Simulation summary

| Compound | Space group | Functional | Result |
|---|---|---|---|
| MnInBr3 | Pnma | r2SCAN+U+rVV10 | shear modulus 12 GPa; Young's modulus 30 GPa |
| Co3C2O10Se2 | C2/m | r2SCAN+rVV10 | volume 11.9 Å³ per atom |
| GaHg2AgSe4 | I-42m | Boltzmann equation in r2SCAN | mean width of the phonons, as a share of their frequency, at 300 K by the Boltzmann equation in r2SCAN 8.96 % |
| SnBaS2 | P21/c | G0W0@r2SCAN, before the exciton | calculated band gap by G0W0, before the exciton 2.80 eV |